{"formula": "monoclinic ZrO2", "sg": "P2_1/c", "case": "Pd_{Zr}, net spin moment: 1 μB for charge -1, 0 μB for charge -2, metastable defect configuration for charge -2", "xc": "DD-r2SCAN", "remark": "a lower electronic state was found; such barriers missed their lab check, and real ones can be far lower", "classical e⁻ capture barrier (CCD curve crossing, q_initial = -1) [eV]": 0.47, "Marcus activation energy for electron capture by the defect in charge state -1 [eV]": 0.42}
{"formula": "rutile GeO2", "sg": "P4_2/mnm", "case": "Ir_{Ge}, total magnetic moment 2 μB for q = +1 and 1 μB for q = 0", "xc": "r2SCAN meta-GGA", "remark": "such barriers missed their lab check, and real ones can be far lower", "classical e⁻ capture barrier (CCD curve crossing, q_initial = +1) [eV]": 0.36, "Marcus activation energy for electron capture by the defect in charge state +1 [eV]": 0.37, "classical barrier for hole capture at charge state 0 (configuration-coordinate diagram) [eV]": 0.01, "non-radiative hole-capture barrier by Marcus theory, starting from charge state 0 [eV]": 0.01}